PdP₂H₂ (P2₁/c, no. 14) was studied in HSE06, where its computed band gap Eg equals 2.2 eV.